Simulation summary

crystal	system	theory	remark	result
a free-standing (-111) film of 5 cation layers cut from monoclinic (P21/c) ZrO2	with 4 × (O replaced by NH) on each face per 44 Å² cell	one-shot HSE06 on r²SCAN+rVV10 orbitals and geometries	not checked against measurements; sensitive to the arrangement of H; the k-mesh can miss a band edge	two-surface average ionization energy (IE) 5.45 eV; depth of the conduction band minimum below the vacuum level, averaged over both faces 0.81 eV; calculated E_gap (counting any surface states) 4.64 eV
free-standing Hf0.5Zr0.5O2 slab (parent phase: monoclinic P21/c, orientation: (111), cation layers: 5)	alternating Hf and Zr planes, bare surfaces	one-shot HSE06 on r²SCAN+rVV10 orbitals and geometries	not checked against measurements; the k-mesh can miss a band edge	two-surface average ionization energy (IE) 7.88 eV; depth of the conduction band minimum below the vacuum level, averaged over both faces 2.41 eV; calculated E_gap (counting any surface states) 5.46 eV
substrate-free HfO2 film with a thickness of 5 cation layers, cut parallel to the (111) plane of the polar Pca21 crystal	polar axis [001], 1 added O (peroxo) per side per 45 Å² cell	one-shot HSE06 on r²SCAN+rVV10 orbitals and geometries	this method missed its lab check; the k-mesh can miss a band edge	depth of the bulk valence band maximum below the vacuum level of the positive polar face 7.19 eV; IE from the bulk valence band edge (P⁻ face) 9.70 eV